Simulation summary

| Crystal | Symmetry | Method | Result |
|---|---|---|---|
| Ga5Ge | Cmmm | DFT (r2SCAN) | Im ε_inter at ħω = 3 eV 6.6; Im ε_inter at ħω = 5 eV 1.3 |
| CaPdGa3 | I4mm | DFT (r2SCAN) | Im ε_inter at ħω = 0.5 eV 34; Im ε_inter at ħω = 0.75 eV 33; Im ε_inter at ħω = 1 eV 26; Im ε_inter at ħω = 1.25 eV 30; Im ε_inter at ħω = 1.5 eV 34; Im ε_inter at ħω = 2 eV 16 |